Computed values

La2NSeF (#12) by DFT-r2SCAN → average distance d_avg from La to the 3 nearest atoms 2.434 Å
AsSCl (P3m1) by r2SCAN+D3(BJ) → effective mass of electrons 0.50 m₀
Cs2K3NaH4Br2 (#38) by r2SCAN+D4 → calculated energy gap 2.87 eV
Na2CdTiO4 (#82) by DFT-r2SCAN → E_form -2.26 eV/atom
CaB2TiO6 (#167) by r2SCAN+rVV10 → directional harmonic mean hole mass ⟨1/mh*⟩⁻¹ 2.121 m₀
Al4P3As (P-4m2) by DFT-PBEsol → low-frequency dielectric constant 10.7
KSbS2 (P-3m1) by DFT-PBEsol → bulk modulus 43 GPa
ZnGeTe2 (#156) by r2SCAN+rVV10 (remark: doubtful) → effective mass of electrons 0.23 m₀
Hg2Zn3S2Te3 (R3m), +1% biaxial strain in the (10-10) plane by DFT-r2SCAN → out-of-plane strain normal to (10-10) -0.984 %
K2Na2HgAs2 (#166) by PBEsol+SOC → min. optical phonon freq. at Γ (imag. as negative) 32.34 cm⁻¹
Pb3SnSTe3 (#160), -2% [0001] uniaxial strain by DFT-r2SCAN → energy relative to the unstrained structure 1.742 meV per atom, σ (uniaxial, tension positive) -0.786 GPa
Fe2Pd4CuPt (#65) by DFT-PBEsol → enthalpy of mixing ΔH_mix from the I4/mmm end members FePd2Cu and FePd2Pt 4.306 meV per atom, νH 0.333, longitudinal sound speed in the polycrystalline material 5.032 km/s, S-wave velocity of the polycrystalline material 2.515 km/s, θD^el 351.4 K
MgAgInGa (#8) by PBEsol+D3 → density of states within about 0.2 eV of the Fermi energy 0.273 states/eV per atom, Fermi velocity averaged over the Fermi surface 9.945 10⁵ m/s
Sr2NiCuAs2 (#187) by DFT-PBEsol → density of states within about 0.2 eV of the Fermi energy 0.472 states/eV per atom, GH 41.32 GPa, polycrystalline Young's modulus (Hill) 103.7 GPa, stiffness matrix element C11 150.0 GPa, stiffness matrix element C12 59.84 GPa, stiffness matrix element C13 34.71 GPa
Sr2Fe2OS2Br2 (#139) by r2SCAN+rVV10 → E_form -1.57 eV/atom
CuBC4N4 (#215), -1.5% [001] uniaxial strain by PBEsol+DMFT → calculated energy gap 5.53 eV
Gd2Rh6BC (#225) by MS1 → density of states within about 0.2 eV of the Fermi energy 0.512 states/eV per atom, spin polarization near the Fermi level 22.22 %, largest on-site spin moment 6.886 Bohr magnetons
KRbLaBiSe4 (P2/m) by DFT-r2SCAN → atomic volume 32.6 Å³/atom
VWCN (#6) by DFT-PBEsol → density of states within about 0.2 eV of the Fermi energy 0.135 states/eV per atom, GH 275.2 GPa, polycrystalline Young's modulus (Hill) 662.0 GPa, νH 0.203, longitudinal sound speed in the polycrystalline material 8.003 km/s, S-wave velocity of the polycrystalline material 4.887 km/s
In7P2As2Sb3 (#160) by WC (remark: doubtful: it includes the strain energy of another functional's geometry) → E_form -0.10 eV/atom
BaSrSeTe (#160) by PBEsol+D3 → atomic volume 34.9 Å³/atom
Mg2Zn3Se3Te2 (#160) by DD-PBE0+SOC → calculated energy gap 1.52 eV
CsLi2SeCl (#107) by vdW-DF2 → min. optical phonon freq. at Γ (imag. as negative) 60.87 cm⁻¹
Ta2VRh (#123) by DFT-PBEsol → E_form -0.29 eV/atom